Calculated properties

Task: estimate the MACE-MPA-0 (machine-learned potential) result for N4V3W in #25.
Answer: atomic volume 9.1 Å3/atom

Task: estimate the r²SCAN+D3(BJ) result for S4SnW in #160.
Answer: ρ 5.914 g/cc, mean nearest-neighbour (NN) spacing 2.494 Å, a 3.367 Å, unit cell dimension c 36.97 Å and average W-site bond length (6 nearest neighbors) 2.455 Å

Q: What does r²SCAN give for CTa in #189?
A: The density of states within about 0.4 eV of the Fermi energy is 0.500 states/eV per atom.

Task: estimate the CHGNet 0.3.0 (machine-learned potential) result for CrB-type ScSi in #63 (-3% uniaxial deformation along [010], cell otherwise fixed).
Answer: strain energy 5.553 meV/atom and tension-positive uniaxial stress -3.211 GPa

Task: estimate the r²SCAN result for BrH4K5 in #71.
Answer: m_h* (harmonic average over directions) 3.188 m₀

Q: What does GGA-PBEsol give for BPt in #164?
A: The density of states within about 0.2 eV of the Fermi energy is 0.087 states/eV per atom, the polarization-averaged intraband plasma energy is 3.176 eV, the ω_p (basal plane) is 3.608 eV, the c-axis Drude plasma frequency is 2.056 eV, the ⟨ρλ⟩ (orientational average) is 35.03 10⁻¹⁶ Ω m² and the ρλ figure of merit for basal-plane transport is 26.81 10⁻¹⁶ Ω m².

Q: What does r²SCANh+SOC give for Ag2CaSSiTe3 in #8?
A: The computed smallest direct gap is 2.188 eV.

Q: What does GGA-PBEsol give for Cr2NiO6Sn in #146?
A: The magnetic moment is 0.40 μB/atom.

Q: What does GGA-PBEsol give for KNaSn2Cl6 in R3 (remark: without LO-TO splitting)?
A: The highest phonon wavenumber at q = 0 (without LO–TO splitting) is 241 cm-1.

Task: estimate the GGA-PBEsol result for SSe3TeZn5 in #8 (+2% biaxial strain in (001), no Poisson relaxation) (remark: without LO-TO splitting).
Answer: highest phonon wavenumber at q = 0 (without LO–TO splitting) 289 cm-1

Task: estimate the r²SCAN result for KNaO4Sb2 in #5.
Answer: mean separation ⟨d⟩ between potassium and its 6 closest neighbors 2.821 Å and mean separation ⟨d⟩ between sodium and its 6 closest neighbors 2.716 Å

Q: What does GGA-PBEsol give for InMg2Ta in #123 (fixed Mg2HfIn cell)?
A: The ρλ figure of merit for basal-plane transport is 21.05 10⁻¹⁶ Ω m² and the bulk resistivity × MFP, c direction is 19.34 10⁻¹⁶ Ω m².

Q: What does r²SCAN give for Ba4Ta2O9 in P63/m?
A: The lowest zone-center optical phonon frequency (negative if imaginary) is 37.77 cm-1, the mean clamped-ion dielectric constant is 3.634, the direction-averaged n(0) is 1.906 and the double refraction (n_e − n_o) is -0.103.

Task: estimate the r²SCAN result for C3GeSi2 in #8 ((001) in-plane biaxial strain of +1%).
Answer: atomic volume 11.5 Å3/atom

Q: What does HSE give for AgBi2CoIn2 in #22 (remark: doubtful: it relaxed to a cell whose proportions differ from the given one's by over 8%)?
A: The atomic volume is 23.9 Å3/atom.

Task: estimate the HSE result for GeS4Se2V2 in #164 (remark: doubtful).
Answer: computed E_g 0.26 eV